The reaction O-GaMe2* + iPrOH → O-GaMe(OiPr)* + CH4 (co-reactant's ligand exchange; following O-H* + GaMe3 → O-GaMe2* + CH4; the grafted Ga is bonded to one O and one OH of the surface) on hydroxylated α-cristobalite SiO2(101) (single silanols, 4.9 OH/nm²) (lateral cell size 1.63 nm²) was studied in RPBE//r2SCAN+rVV10 (remark: not checked against measurements), where its energy change on reactant adsorption (adsorbed minus separated) equals -0.23 eV, its energy of reaction ΔE_r (reactants and products both separated) equals -0.81 eV, its net energy change from isolated reactants to isolated products at the most favorable site examined equals -0.90 eV, its net energy change for adsorption plus surface reaction, starting from separated reactants and excluding product desorption equals -0.46 eV and its ΔE for desorption of the volatile product equals -0.35 eV.